Calculated properties

compound; space group; functional; spectral width of the indefinite-permittivity range [eV]; average imaginary part of the interband relative permittivity (800–2500 nm)
TaVNi; Imma; r²SCAN; 0.00; 55
Nb2V4W3; P-3m1; r²SCAN; 0.00; 25